Computed values

CuNi (P-6m2, #187) | revPBE | average electron speed at the Fermi level 3.481 10⁵ m/s
CuSrOS (Pmmm, #47), at the lattice parameters of CaCuOS | DFT-LDA | average electron speed at the Fermi level 5.604 10⁵ m/s
ZrHfN₂ (P-6m2, #187) | vdW-DF-C09 (remark: doubtful) | average electron speed at the Fermi level 5.814 10⁵ m/s
L12 Pd3Fe (Pm-3m) | DFT (PBEsol) (remark: doubtful) | average electron speed at the Fermi level 2.734 10⁵ m/s
Zn₂PtTi (Fm-3m, #225) | DFT (PBEsol) | average electron speed at the Fermi level 2.111 10⁵ m/s
AgBePt₂ (Fm-3m, #225) | r2SCAN meta-GGA | average electron speed at the Fermi level 10.76 10⁵ m/s
ReW₂Ta (F-43m, #216) | r2SCAN meta-GGA | average electron speed at the Fermi level 4.963 10⁵ m/s
CuAg₂Sn (Fm-3m, #225), at p = 12 GPa | DFT (PBEsol) (remark: doubtful) | average electron speed at the Fermi level 12.02 10⁵ m/s
α-Mg, hcp (A3) input geometry | revPBE (remark: doubtful) | average electron speed at the Fermi level 9.086 10⁵ m/s
CsCl-type AlRh | DFT-LDA (remark: doubtful) | average electron speed at the Fermi level 5.341 10⁵ m/s
L12 Ni₃Ge (Pm-3m, #221) | revPBE | average electron speed at the Fermi level 1.579 10⁵ m/s
MoTiN₂ (P-3m1, #164) | rev-vdW-DF2 | average electron speed at the Fermi level 3.645 10⁵ m/s
InBSb2 (P-4m2), +3% uniaxial strain along [001] | DFT (PBEsol) | average electron speed at the Fermi level 4.848 10⁵ m/s | E(ε) − E(0) 4.984 meV/atom | tension-positive uniaxial stress 2.040 GPa
MoGePt (I4mm) | DFT (PBEsol) | average electron speed at the Fermi level 4.488 10⁵ m/s
Co₂P (Fm-3m, #225), at the lattice parameters of Ir₂P | DFT (PBE) | average electron speed at the Fermi level 3.280 10⁵ m/s | largest on-site spin moment 0.000 μB
BiSnCuIn (P3m1, #156) | rev-vdW-DF2 (remark: doubtful) | average electron speed at the Fermi level 8.347 10⁵ m/s
Heusler Co₂MnSb | LAK | average electron speed at the Fermi level 8.705 10⁵ m/s | largest on-site spin moment 3.626 μB
GaSb (P4/mmm, #123) | DFT (PBEsol) (remark: doubtful) | average electron speed at the Fermi level 8.490 10⁵ m/s
ZrTaSi₂ (R-3m, #166), under biaxial strain of +1% in the (0001) plane | r2SCAN meta-GGA (remark: doubtful) | average electron speed at the Fermi level 5.229 10⁵ m/s
NiBN₂ (P-6m2, #187) | DFT (PBE) (remark: doubtful) | average electron speed at the Fermi level 3.678 10⁵ m/s
hcp Co (P6₃/mmc, #194), +1.6% equibiaxial strain in (0001), other strain components zero | WC (remark: doubtful) | average electron speed at the Fermi level 3.472 10⁵ m/s
Al₂Ni (P-3m1, #164), -1.6% [0001] uniaxial strain | rev-vdW-DF2 (remark: doubtful) | average electron speed at the Fermi level 5.822 10⁵ m/s
L12 Al₃Lu, at the lattice parameters of LuGa₃ | DFT (PBEsol) (remark: doubtful) | average electron speed at the Fermi level 7.444 10⁵ m/s
ZrN (P6₃/mmc, #194), -1.5% equibiaxial strain in (11-20), other strain components zero | DFT-LDA (remark: doubtful) | average electron speed at the Fermi level 5.005 10⁵ m/s
AgNb (Cmmm, #65), at the lattice parameters of MoAg | optB88-vdW (remark: doubtful) | average electron speed at the Fermi level 5.632 10⁵ m/s
ZrVSi2 (Pmmm), on the lattice of ZrHfSi2 | DFT (PBE) (remark: doubtful) | average electron speed at the Fermi level 3.367 10⁵ m/s
WNb2 (P-3m1) | DFT (PBE) (remark: doubtful) | average electron speed at the Fermi level 4.758 10⁵ m/s
δ′-NbN (P63/mmc) | DFT-LDA (remark: doubtful) | average electron speed at the Fermi level 4.718 10⁵ m/s
Hg₂La (P6/mmm, #191) | DFT-LDA (remark: doubtful) | average electron speed at the Fermi level 5.548 10⁵ m/s
Ti₂SiGe (P-6m2, #187), under biaxial strain of -1.6% in the (0001) plane | optB88-vdW | average electron speed at the Fermi level 3.075 10⁵ m/s | average in-plane normal stress (+ tensile, − compressive) -1.813 GPa
SiGe (P63/mmc) | LDA (VWN) | average electron speed at the Fermi level 11.69 10⁵ m/s
AlScAs₂ (P4/mmm, #123) | DFT (PBEsol) | average electron speed at the Fermi level 5.901 10⁵ m/s